First-principles data

Q: What does PBEsol give for GaSbAs2 (R3m) (on the lattice of GaAlAs2) (remark: without LO-TO splitting)?
A: The maximum zone-center phonon frequency (no LO-TO splitting) is 195 cm⁻¹.